Computed values

When the hafnium niobium molybdenum nitride HfNbMo2N4 (P3m1) is calculated with SevenNet-l3i5 (machine-learned potential) (remark: without LO-TO splitting), the highest phonon wavenumber at q = 0 (without LO–TO splitting) is 651 cm^-1.

When the tin beryllium selenide SnBeSe2 (P6_3mc) is calculated with LDA (remark: without LO-TO splitting), the highest phonon wavenumber at q = 0 (without LO–TO splitting) is 483 cm^-1.

When NiFe intermetallic (Cmmm) is calculated with r2SCAN (remark: without LO-TO splitting), the highest phonon wavenumber at q = 0 (without LO–TO splitting) is 297 cm^-1.

When the magnesium scandium niobium oxide Mg2ScNbO6 (C2/m) is calculated with r2SCAN (remark: without LO-TO splitting), the highest phonon wavenumber at q = 0 (without LO–TO splitting) is 805 cm^-1.

When the lanthanum titanium indium oxide La2TiInO6 (R-3) is calculated with r2SCAN (remark: without LO-TO splitting), the highest phonon wavenumber at q = 0 (without LO–TO splitting) is 675 cm^-1.

We ran HSE06 on Al4N2AsSb (Pmm2) (remark: without LO-TO splitting) and found that its highest phonon wavenumber at q = 0 (without LO–TO splitting) is 655 cm^-1.

When ordered AlP0.5Sb0.5 (Pmc2_1) (uniaxial strain ∥ [001]: +2.4%, transverse dimensions constant) is calculated with r2SCAN (remark: without LO-TO splitting), the highest phonon wavenumber at q = 0 (without LO–TO splitting) is 400 cm^-1.

When CsScS2 (P63/mmc) (-4.5% uniaxial strain along [1-100]) is calculated with PBEsol (remark: without LO-TO splitting), the highest phonon wavenumber at q = 0 (without LO–TO splitting) is 370 cm^-1.

We ran r2SCAN+D3(BJ)-ATM on the potassium copper oxide KCuO (Cmcm) (remark: without LO-TO splitting) and found that its highest phonon wavenumber at q = 0 (without LO–TO splitting) is 633 cm^-1.

We ran r2SCAN on HfTaV4 intermetallic (F-43m) (remark: without LO-TO splitting) and found that its highest phonon wavenumber at q = 0 (without LO–TO splitting) is 300 cm^-1.

We ran HSE06 on MnGa2Al6 intermetallic (P-62m) (remark: without LO-TO splitting) and found that its highest phonon wavenumber at q = 0 (without LO–TO splitting) is 338 cm^-1.

We ran PET-OMat-S (machine-learned potential) on AuAg2Zn intermetallic (P4/mmm) (constrained to the AuCu2Zn lattice) (remark: without LO-TO splitting) and found that its highest phonon wavenumber at q = 0 (without LO–TO splitting) is 249 cm^-1.

We ran MACE-MPA-0 (machine-learned potential) on Mg3BeP2O (P4/mmm) (remark: without LO-TO splitting) and found that its highest phonon wavenumber at q = 0 (without LO–TO splitting) is 821 cm^-1.

When chalcopyrite AgGaTe2 (under uniaxial strain of -1.5% in the [110] direction) is calculated with MACE-MPA-0 (machine-learned potential) (remark: without LO-TO splitting), the highest phonon wavenumber at q = 0 (without LO–TO splitting) is 184 cm^-1.

We ran r2SCAN+D3(BJ) on ordered AlI0.5Br0.5 (C2/m) (remark: without LO-TO splitting) and found that its highest phonon wavenumber at q = 0 (without LO–TO splitting) is 497 cm^-1.

We ran PET-OMAD-S (machine-learned potential) on Pd3Zn intermetallic (Pm-3m) (+1.5% (001) biaxial strain, out-of-plane dimension fixed) (remark: without LO-TO splitting) and found that its highest phonon wavenumber at q = 0 (without LO–TO splitting) is 212 cm^-1.